Computed values

S2 Sb1 (space group C2/m), biaxially strained by +3% in the (001) plane | TASK | electron effective mass m*: 0.87 mₑ
Ba1 Hf1 O8 Sb2 (space group C2/m), biaxially strained by -0.75% in the (001) plane | HSE06 | electron effective mass m*: 0.48 mₑ
Br1 I2 (space group C2), [100] axis strained uniaxially by -1% | r2SCAN+D3(BJ) | electron effective mass m*: 0.82 mₑ
C7 Cl9 N1 (space group Fdd2) | rVV10 (remark: doubtful) | electron effective mass m*: 4.17 mₑ
Al5 Sb3 Se3 (space group Pmm2), [010] axis strained uniaxially by +1.6% | PBEsol | electron effective mass m*: 0.20 mₑ
Ag2C2N2SeS (space group Pm) | r²SCAN | electron effective mass m*: 0.52 mₑ
Y6ScInN8 (space group P2/m) | LDA | electron effective mass m*: 0.22 mₑ
Al2 Ga2 N1 P3 (space group Cm), biaxially strained by +2% in the (100) plane | TASK | electron effective mass m*: 0.34 mₑ